DFT results

[PBEsol (partly with r²SCAN force constants) + T-matrix and Boltzmann transport] 4H-SiC, Si-site Y (Y_{Si}), 4H polytype, quasicubic silicon site, -1 charge state, defect density 1 × 10²⁰ cm⁻³, without phonon-electron scattering, orientational average (remark: the same calculation in r2SCAN missed its lab check on dopants that give free carriers; the defect's scattering is probably a little low; from a small supercell, whose images affect the defect strongly): lattice thermal conductivity at 200 K = 221 W/(m K), lattice thermal conductivity at 400 K = 115 W/(m K), lattice thermal conductivity at 600 K = 81.2 W/(m K)
[PBEsol (partly with r²SCAN force constants) + T-matrix and Boltzmann transport] C (Fd-3m), interstitial F, neutral, 1 unpaired electron, 1e20 defects/cm³ (remark: the same calculation in r2SCAN missed its lab check; leaves out scattering by the defect's spin or reorientation; from a small supercell, whose images affect the defect strongly; rough, as an atom is too loosely held to be harmonic): lattice thermal conductivity at 200 K = 1220 W/(m K), lattice thermal conductivity at 400 K = 674 W/(m K), lattice thermal conductivity at 600 K = 523 W/(m K)